First-principles data

Calculations on orthorhombic BiPaO<sub>4</sub> (space group Pnna) with DFT-HSE06 yield a calculated smallest valence-to-conduction band separation at the same k-point of 4.86 eV. Calculations on GeH2 (space group Pnma) with DFT-HSE06 yield a calculated smallest valence-to-conduction band separation at the same k-point of 3.36 eV.